{"formula": "monoclinic O2Zr", "case": "complex of Hf incorporated on the Zr sublattice and Mg incorporated on the Zr sublattice, charge -1, spin 1/2, about C1 symmetry, nucleus: Zr with 7 O at 2.05 to 2.26 Å, 4.73 Å from the atom with the most spin", "xc": "PBEsol on HSE06 geometries", "remark": "this charge is never the stable one; the isotropic part is numerically unsure by about 3 MHz; the isotropic part lacks core polarization", "a_iso(⁹¹Zr) [MHz]": -0.17}
{"formula": "HfO4Zr", "sg": "Pc", "case": "complex of N incorporated on the O sublattice and Sr incorporated on the Hf sublattice, polar orthorhombic phase, Hf and Zr in alternate (001) planes, charge +2, spin 1/2, on the O site with 2 Hf and 1 Zr at a mean 2.11 Å, about C1 symmetry, nucleus: Zr with 6 O at 1.99 to 2.48 Å and 1 N at 2.23 Å, 2.23 Å from the atom with the most spin", "xc": "r2SCAN on HSE06 geometries", "remark": "the isotropic part is numerically unsure by about 3 MHz; the isotropic part lacks core polarization; in a test radical the isotropic part was over 25% off the all-electron value", "a_iso(⁹¹Zr) [MHz]": -16.8}